Simulation summary

HSE gives Ta_{Si} in 4H-silicon carbide (space group P6_3mc) (4H polytype, charge -1, spin 1, on the quasi-cubic site of Si, about C3v symmetry, nucleus: C with 3 Si at 1.86 Å and 1 Ta at 2.21 Å, 2.21 Å from the atom with the most spin) a principal ¹³C hyperfine value (smallest in size) of -13.1 MHz, a principal ¹³C hyperfine value (middle in size) of -13.1 MHz, a principal ¹³C hyperfine value (largest in size) of -13.5 MHz and a core-polarization part of the isotropic ¹³C hyperfine coupling of 0.97 MHz.
GGA-PBEsol gives rutile TiO2 with 1 Ti replaced by Be and 2 by Sb in a supercell of 16 formula units (lowest-energy ordering found, stress-free lattice, symmetry P1, ideal rutile axes chosen so that a ≤ b, single domain, mechanically clamped response at 0 K) (remark: the same calculation in r2SCAN+rVV10 missed its lab check; the rutile cell is partly reconstructed; the rutile cell can't hold a distortion that may lower it; the cell is polar, so this may be a frozen ferroelectric's response; undoped rutile TiO2 comes out much too soft) a lowest principal static permittivity of 71.9, a middle principal static permittivity of 120 and a highest principal static permittivity of 213.
r2SCAN+rVV10 gives a short-circuited Ni(001)/wurtzite AlN(0001)/Ni(001) capacitor (film thickness 8 cation planes, face-centered cubic nickel strained in-plane to match the film, atomically sharp interfaces, single-domain state) (remark: this method missed its lab check; the electrode is strained by up to 5.8%; includes any change in the interface's bonding) a change in the electron barrier on polarization switching (pointing away from the electrode minus toward it) of -0.11 eV and an effective screening length of -0.004 Å.
RPBE//rev-vdW-DF2 gives SiF4* dissociation to SiF3* + F* on the Si-terminated (011) surface of MnP-type RhSi, axes ordered b < a < c, with a precoverage of 15.2 Si per nm² (in-plane cell area 1.58 nm²) a reverse activation barrier from the separately adsorbed products of 1.74 eV and an energy of the transition state relative to the gas-phase reactant of 1.10 eV.
PBE0-D3(BJ)//ωB97X-D3(BJ) predicts that the bimolecular gas-phase exchange RuF5 + SiH(CH3)3 → RuHF4 + SiF(CH3)3 (remark: not checked against measurements) has a reaction enthalpy at 298 K of -234.4 kJ/mol.
HSE predicts that interstitial Mo in zinc-blende GaAs (space group F-43m) (net spin 1 μB at charge +1 and 0 μB at charge 0) has a mass-weighted displacement ΔQ between the charge states (+1/0) of 2.55 amu^½ Å and a largest displacement of an atom between the charge states (+1/0) of 0.14 Å.
rev-vdW-DF2 predicts that the band of the bend of OH bonded to Hf and Ru (mixed with the antisymmetric Ru-C stretch of CH bonded to two C and Ru; the lower in wavenumber of 2 such; one mode per cell) at the reacting site after the step O-H* + Ru(EtCp)(dmpd) → O-Ru(EtCp)* + Hdmpd (dmpd = 2,4-dimethylpentadienyl) on OH-covered monoclinic HfO2(-111) (2.3 terminal OH nm⁻², 2.3 bridging OH nm⁻²) (in-plane cell area of 1.3 nm²) (remark: not checked against measurements; the product may have lower forms) has an infrared intensity (per cell, field normal to the surface) of 8.1 km/mol.
r2SCAN with HSE06 band edges gives Ni_{Ga} in cubic ordered Ga0.875Al0.125As (space group F-43m) (chemically ordered alloy, 4a site, 4 As neighbors, mean bond length 2.46 Å) (remark: spin-orbit coupling matters here, and is left out; less sure for a partly filled d or f shell; a charge may not be stable; this method missed its lab check) a transition level above valence band (-1/-2) of 1.29 eV and a transition level below conduction band (-1/-2) of 0.19 eV.
r2SCAN+rVV10 predicts that the etch step (*Si)(*SiH)2Si• + CH2F2(g) → (*Si)(*SiH)2SiF + CH2F(g) (the dangling bond taking F from CH2F2) on Si(110):H (1 H per top Si) (simulation cell of 1.25 nm²) (remark: this method missed its lab check on barriers; semilocal DFT tends to lower or remove radicals' barriers) has an activation barrier (from the adsorbed state) of 0.93 eV, a transition-state energy (relative to the separated reactants) of 0.78 eV, a reverse barrier (from the adsorbed products) of 1.55 eV and an overall barrier (largest rise from any state to a later one, desorption included) of 0.93 eV.
CCSD(T)//ωB97X-D3(BJ) predicts that gaseous YCl2(OiPr) (name: dichloro(isopropoxo)yttrium) (remark: not checked against measurements) has a vertical ionization energy of 10.43 eV, an adiabatic ionization energy of 9.60 eV, a vertical electron affinity of 0.94 eV, an adiabatic electron affinity of 1.14 eV and an anion vertical detachment energy of 1.35 eV.
r2SCAN with spin–orbit coupling + Boltzmann transport with a constant mean free path predicts that orthorhombic CaCuSn (space group Imm2) (after r2SCAN structural relaxation, unit cell with a < c < b) (remark: not checked against measurements) has a transverse orbital magnetoresistance Δρ/ρ (averaged over three axes, with field times mean free path at 100 T nm) of 2.9 %, a transverse orbital magnetoresistance Δρ/ρ (averaged over three axes, with field times mean free path at 1000 T nm) of 89 %, a longitudinal orbital magnetoresistance Δρ/ρ (averaged over three axes, with field times mean free path at 100 T nm) of 1.2 % and a longitudinal orbital magnetoresistance Δρ/ρ (averaged over three axes, with field times mean free path at 1000 T nm) of 26 %.
binary-encounter-Bethe (BEB) theory on G0W0 levels//ωB97X-D3(BJ) predicts that gaseous WF6(NMe3) (name: hexafluoro(trimethylamine)tungsten) (remark: not checked against measurements) has a total electron-impact ionization cross section at 12 eV of 0.0254 Å², a total electron-impact ionization cross section at 15 eV of 0.569 Å², a total electron-impact ionization cross section at 20 eV of 4.23 Å², a total electron-impact ionization cross section at 30 eV of 11.2 Å², a total electron-impact ionization cross section at 50 eV of 18.2 Å² and a total electron-impact ionization cross section at 70 eV of 20.8 Å².
r²SCAN predicts that a nearest-neighbor La_{Ca}–V_{Ca} pair in cubic calcium fluoride (energetically preferred configuration in each charge state) (remark: the supercell may bias an open shell's anisotropy; not checked against measurements) has a lowest principal value of the elastic dipole (positive if it expands the crystal) (charge 0) of 5.9 eV, a middle principal value of the elastic dipole (positive if it expands the crystal) (charge 0) of 8.6 eV and a highest principal value of the elastic dipole (positive if it expands the crystal) (charge 0) of 10.4 eV.
HSE06 on r2SCAN geometries predicts that 4H-SiC (space group P6₃mc) with 1.56% of the C atoms replaced by Se (7.6×10²⁰ cm⁻³) (q = 0 dopants repeated periodically, hexagonal site bonded to 4 Si, r2SCAN lattice constants of the undoped host, Cₛ site symmetry, spin-orbit omitted) (remark: not checked against measurements; another form is close in energy, and other methods may prefer it) has a shift on doping of the fourth-lowest level into which the conduction band edge splits of 0.135 eV and a spectral weight of the fourth-lowest level into which the conduction band edge splits of 7 %.
RPBE on r2SCAN geometries gives Sn_{C} in hexagonal molybdenum monocarbide (space group P-6m2) (remark: not checked against measurements) a solution energy (against bulk Sn and diamond) of 8.15 eV.
PW6B95-D3(BJ)//ωB97X-D3(BJ) predicts that the gas-phase oxidative addition MoHCp(CO)2 + CH4 → MoH2(CH3)Cp(CO)2 (remark: the same calculation in ωB97M-V missed its lab check on transition metals' reaction enthalpies; the path may end in a higher isomer of the product) has a reaction enthalpy at 298 K of 0.1 kJ/mol.
LDA predicts that wurtzite AlN with Si on 8.33% of the cation sites and C on 8.33% of the anion sites (zero stress, single Al44Si4C4N44 SQS, homogeneous polarization switching via the nonpolar h-BN-like phase) (remark: the same calculation in r2SCAN+rVV10 missed its lab check; real films switch at far lower fields) has an intrinsic coercive field from the path's steepest slope (forward) of 27.8 MV/cm and an intrinsic coercive field from the path's steepest slope (backward) of 28.0 MV/cm.
HSE predicts that a nearest-neighbor Mg_{Si}–Na_{i} pair in α-quartz silicon dioxide (charge 0, spin 1/2, about C1 symmetry, nucleus: Na with 6 O at 2.19 to 2.46 Å, part of the defect, 2.46 Å from the atom with the most spin) has a quadrupole coupling eQVzz/h of ²³Na of -5.76 MHz, a field-gradient asymmetry η of 0.40 and a net spin on the atom (in its Voronoi cell) of -0.003 electrons.
PBE0-D3(BJ)/SMD//B3LYP-D4 with no outer waters gives the aqueous conversion of [Zn(C2H3O2)3(H2O)3]⁻ (octahedral, singlet, ligand bound by 3 carboxyl O) to [Zn(C2H3O2)3]⁻ (octahedral, singlet, ligand bound by 6 carboxyl O) (balanced by liquid water; ligand, in any protonation state: acetate) (remark: not checked against measurements) a standard Gibbs energy change at 25 °C of -15.3 kJ/mol.
harmonic transition-state theory on RPBE//rev-vdW-DF2 gives the reaction MoCp2Cl2* → Mo(cyclo[CCHCHCHCH])CpCl2* + H* on Mo(110) precovered with 6.8 Cl per nm² (1.75 nm² cell) (remark: any barrier to entering the layer is left out; may be too fast, as any rise to the separated fragments isn't counted) a log10 of the reaction probability per collision from the gas (300 °C, if the layer doesn't block it) of -20.7.
rev-vdW-DF2 predicts that CCCH2CHC(O)O adsorbed on Ir(100) has a shortest bond from adsorbate C to surface Ir of 1.96 Å, a shortest bond from adsorbate O to surface Ir of 2.11 Å, a longest C-C bond length within the adsorbate of 1.52 Å and a longest C-O bond length within the adsorbate of 1.34 Å.
transition-state theory on HSE06-D3(BJ)//r2SCAN+rVV10 gives the reaction H2O(g) → OH* + H* (dissociative adsorption) at two neighbouring top atoms (bare C and bare C) on otherwise H-terminated diamond (111) surface (A = 0.88 nm² per surface cell) (remark: r2SCAN+rVV10 missed its lab check on barriers; a spin crossing wasn't calculated; a structure isn't fully relaxed; its electronic state is in doubt) a log10 of the rate of crossing the barrier in s⁻¹ (from the gas at 1 Torr, per free site, 700 °C) of 1.2, a log10 of the rate of crossing the barrier in s⁻¹ (from the gas at 1 Torr, per free site, 900 °C) of 1.7 and a log10 of the rate of crossing the barrier in s⁻¹ (from the gas at 1 Torr, per free site, 1100 °C) of 2.0.
r²SCAN predicts that Ni_{i} in corundum (aluminium oxide) (total spin moment of 1 μB in the -1 charge state and 0 μB in the -2 charge state) (remark: one charge is never the lowest (negative U); such energies were too low in their lab check) has a vertical photoionization energy (electron release from charge -2) of 2.93 eV and a vertical emission energy if radiative (hole capture at charge -2) of 4.23 eV.
HSE06-D3//r2SCAN+rVV10 predicts that NH2 adsorbed on fluorinated monoclinic ZrO2(001) with 7.5 bridging F per nm² (molecular adsorbate, areal density 0.93 nm⁻²) (remark: not checked against measurements) has an adsorption energy (negative if bound) of -1.19 eV.